Calculated properties

Within r2SCAN ΔSCF on HSE06 geometries, a Si atom (bonded to 4 O at 1.58 to 1.65 Å; 3.3 Å from the defect's centre; 0.7 Å into the amorphous SiO2 from the interface) at interstitial H (charge -1; 0.5 Å into the amorphous SiO2 from the interface) in a stack of amorphous Hf0.5Zr0.5O2 on amorphous SiO2 (remark: atoms' shifts narrowly missed their lab check; one small model of the interface; includes a wider rearrangement of the stack; the frozen core made Si's shifts 12% too large in test molecules) is found to have a Si 2p core-level shift with respect to the mean binding energy in the interior of a-SiO2 without the defect of -0.72 eV. Within HSE06 ΔSCF, a Si atom (bonded to 4 O at 1.58 to 1.81 Å; 2.4 Å from the defect's centre; 4.5 Å into the amorphous SiO2 from the interface) at an O vacancy (charge +2; 2.9 Å into the amorphous SiO2 from the interface) in a stack of amorphous Al2O3 on amorphous SiO2 (remark: atoms' shifts narrowly missed their lab check; one small model of the interface; the frozen core made Si's shifts 12% too large in test molecules) is found to have a Si 2p core-level shift with respect to the mean binding energy in the interior of a-SiO2 without the defect of 2.65 eV.